Simulation summary

We ran r2SCAN on LiHfSe2 (#164) and found that its electronic density of states near the Fermi level (within about 0.4 eV) is 0.362 states/eV per atom and its highest Gamma-point phonon wavenumber of the calculated cell is 310.9 1/cm.
When TaNbMo (#139) is calculated with optB88-vdW, the electronic density of states near the Fermi level (within about 0.4 eV) is 0.952 states/eV per atom.
We ran r²SCAN+SOC on TiMo2GaC2 (#194) and found that its electronic density of states near the Fermi level (within about 0.4 eV) is 0.421 states/eV per atom.
We ran r2SCAN on Au8SeF6 (#148) (at the lattice parameters of Au8SF6) and found that its electronic density of states near the Fermi level (within about 0.4 eV) is 0.155 states/eV per atom.
When VAu5 (#10) is calculated with PBEsol, the electronic density of states near the Fermi level (within about 0.4 eV) is 0.693 states/eV per atom, the arithmetic mean of the Voigt and Reuss shear moduli is 36.52 GPa, the polycrystalline Young's modulus (Hill) is 102.1 GPa, the largest local spin magnetic moment μ_spin is 2.333 Bohr magnetons, the Poisson's ratio (Voigt–Reuss–Hill average) is 0.398 and the isotropic aggregate VP is 3.538 km s⁻¹.
We ran r2SCAN on LaRu2P2 (#69) and found that its electronic density of states near the Fermi level (within about 0.4 eV) is 0.480 states/eV per atom and its highest Gamma-point phonon wavenumber of the calculated cell is 396.5 1/cm.
When MoWO4 (#113) is calculated with r2SCAN, the electronic density of states near the Fermi level (within about 0.4 eV) is 0.251 states/eV per atom.
We ran LDA on ZrTiCoPd (#99) and found that its electronic density of states near the Fermi level (within about 0.4 eV) is 0.912 states/eV per atom.
When Ba2F5 (#72) is calculated with optB88-vdW, the electronic density of states near the Fermi level (within about 0.4 eV) is 1.055 states/eV per atom.
We ran HSE06 on khatyrkite (Al2Cu) and found that its electronic density of states near the Fermi level (within about 0.4 eV) is 0.290 states/eV per atom.
When AlB2-type TaB2 is calculated with WC, the electronic density of states near the Fermi level (within about 0.4 eV) is 0.339 states/eV per atom.
When FeCo2Ge (#123) is calculated with HSE06, the electronic density of states near the Fermi level (within about 0.4 eV) is 0.149 states/eV per atom, the spin polarization near EF is 55.83 % and the largest local spin magnetic moment μ_spin is 3.313 Bohr magnetons.
When Zr2Au (C2/m) is calculated with PBEsol, the electronic density of states near the Fermi level (within about 0.4 eV) is 0.669 states/eV per atom.
We ran TM on TiNbO4 (#119) and found that its electronic density of states near the Fermi level (within about 0.4 eV) is 0.566 states/eV per atom, its spin polarization near EF is 47.34 % and its largest local spin magnetic moment μ_spin is 0.440 Bohr magnetons.
We ran HSE06 on Ni5AuSn6 (R-3) (-2.25% biaxial strain in the (0001) plane) and found that its electronic density of states near the Fermi level (within about 0.4 eV) is 0.350 states/eV per atom, its E_strain is 5.991 meV atom⁻¹ and its mean in-plane normal stress in the tension-positive convention is -1.690 GPa.
We ran HSE06+D3(BJ) on TaMo3Se7Te (#156) (pressure: 3 GPa) and found that its electronic density of states near the Fermi level (within about 0.4 eV) is 0.178 states/eV per atom.
We ran SCAN on Sn (Fmmm) and found that its electronic density of states near the Fermi level (within about 0.4 eV) is 0.513 states/eV per atom.
We ran HSE06 on Y2ZrScP2 (#71) and found that its electronic density of states near the Fermi level (within about 0.4 eV) is 0.826 states/eV per atom, its highest Gamma-point phonon wavenumber of the calculated cell is 286.8 1/cm and its mixing enthalpy with respect to I4/mmm YScP and I4/mmm YZrP is 34.07 meV atom⁻¹.
We ran AM05 on BaNi2Ti2O7 (#139) (remark: not the ground state) and found that its electronic density of states near the Fermi level (within about 0.4 eV) is 0.276 states/eV per atom, its spin polarization near EF is -6.74 % and its largest local spin magnetic moment μ_spin is 1.384 Bohr magnetons.
We ran rev-vdW-DF2 on NbVAl (Imma) and found that its electronic density of states near the Fermi level (within about 0.4 eV) is 0.903 states/eV per atom.
We ran HSE06 on HfTa3Cr8 (P-4m2) and found that its electronic density of states near the Fermi level (within about 0.4 eV) is 0.485 states/eV per atom, its arithmetic mean of the Voigt and Reuss shear moduli is 82.70 GPa, its polycrystalline Young's modulus (Hill) is 224.3 GPa, its elastic stiffness c11 is 382.7 GPa, its elastic stiffness c12 is 172.7 GPa and its elastic stiffness c13 is 223.2 GPa.
We ran LDA (VWN) on NiAuSn4 (#123) and found that its electronic density of states near the Fermi level (within about 0.4 eV) is 0.474 states/eV per atom.
We ran r2SCAN on Ta3NbAu6 (Amm2) and found that its electronic density of states near the Fermi level (within about 0.4 eV) is 0.626 states/eV per atom, its highest Gamma-point phonon wavenumber of the calculated cell is 191.9 1/cm and its mixing enthalpy with respect to I4/mmm Nb2Au3 and I4/mmm Ta2Au3 is -1.093 meV atom⁻¹.
We ran LDA on NiCu2 (#164) and found that its electronic density of states near the Fermi level (within about 0.4 eV) is 0.651 states/eV per atom.